We ran hybrid DFT (HSE06) on Sr2Ca2CoFe3O12 (Pm) and found that its computed band gap is 0.0 eV.
When Ni3La2P (Fmmm) is calculated with DFT (r2SCAN), the electronic density of states at the Fermi level N(E_F) is 0.59 per eV per atom.
When Tl4CaCd3F12 (Im-3m) is calculated with hybrid DFT (HSE06), the computed band gap is 5.4 eV.
We ran DFT (r2SCAN) on Au5PtBa6 (Cmmm) and found that its ρλ product along the least favorable axis is 15.9 ×10⁻¹⁶ Ω m².
We ran DFT (r2SCAN) on In3MgLa (I-4m2) and found that its lanthanum 5d occupation number per atom is 2.1, its barycentre of the filled part of the La 5d band referenced to the Fermi energy is -1.92 eV, its lanthanum 4f occupation number per atom is 0.1, its barycentre of the filled part of the La 4f band referenced to the Fermi energy is -1.21 eV, its indium 5s occupation number per atom is 1.1 and its barycentre of the filled part of the In 5s band referenced to the Fermi energy is -6.37 eV.
When Gd2BO3F3 (P21/c) is calculated with DFT (r2SCAN), the Curie–Weiss temperature is -0.60 K.
We ran r2SCAN+U+rVV10 on Cs3FeCl5 (I4/mcm) and found that its electron effective mass m* is 34.00 m_e.
We ran r2SCAN+rVV10 on Y8Sn3Te4Se (R-3m) and found that its absorption cross section per particle volume (C_abs/V) for a small sphere immersed in water, 400 to 700 nm is 16 μm²/μm³ and its absorption cross section per particle volume (C_abs/V) for a small sphere immersed in water, 700 to 1350 nm is 7.3 μm²/μm³.